Calculations on Cd3O8Si2Sn (C2/m) with SCAN (remark: doubtful: it includes the strain energy of another functional's geometry) yield a formation energy per atom of -1.9 eV atom⁻¹. With SevenNet-l3i5+D3(BJ) (machine-learned potential), we obtain for H4IInNa2O4 (P4/nmm) a frequency of the lowest Γ-point optical mode (negative values denote imaginary frequencies) of 56.42 cm⁻¹. With PBEsol+DMFT, we obtain for Bi3CoMn (Cmmm) (shear strain of +1.8% between the [001] and [010] directions) a largest screened d-shell local moment in the paramagnetic phase of 3.742 μ_B and a largest instantaneous d-electron local moment of 3.849 μ_B. Calculations on silicon(IV) oxide (SiO2) (P6_322) (under uniaxial strain of -2.4% in the [0001] direction) with HSE06 yield a lattice parameter a of 5.134 Å, a length of lattice vector c of 8.347 Å, a crystallographic density Dx of 2.095 g/cm^3, an average nearest-neighbour interatomic distance of 1.595 Å, a min. O–1NN distance of 1.585 Å and a longest O–neighbour distance in the first coordination sphere of 1.605 Å. Measurements on unstrained SiO2 (hexagonal) find a density of 2650 kg/m³, or 2.65 g/cm³ (298 K). Measurements on unstrained SiO2 (β-tridymite (intermediate), P6322) find a = 5.01 Å. With PET-OMat-S (machine-learned potential), we obtain for Cs3CuPRb2Sb (R3m) an arithmetic mean of the Voigt and Reuss shear moduli of 8.76 GPa, a modulus of elasticity (Hill average) of 21.84 GPa, an elastic constant C11 of 27.48 GPa, an elastic constant C12 of 9.84 GPa, an elastic constant C13 of 4.80 GPa and an elastic constant C33 of 35.86 GPa. With MACE-MPA-0 (machine-learned potential), we obtain for Ni5Cu4In2Sb (P3m1) a formation energy per atom of 0.0 eV atom⁻¹. Calculations on AlCo5Cu (I4mm) ((001) plane strained biaxially by +0.8%) with PBEsol yield an atomic volume of 11 Å3/atom. Calculations on Ca2Se4Ti (Cmmm) with PBEsol yield an imaginary part of the refractive index at 193 nm of 1.728. Calculations on AuCd2In2Ru (P4/mmm) with HSE12s yield an atomic volume of 22 Å3/atom. Calculations on bismuth tungsten oxide (Bi2WO6) (C2/m) ((100) plane strained biaxially by -3%) with PET-OMAD-S (machine-learned potential) yield a strain energy of 20.73 meV/atom and a mean biaxial stress (tension positive) of -8.209 GPa. With HSE06+D3, we obtain for C7H4BrNS (P21) an electron band mass of 2.53 mₑ. With PBEsol, we obtain for Ba4BiO8Y (Cmmm) a formation energy per atom of -2.6 eV atom⁻¹.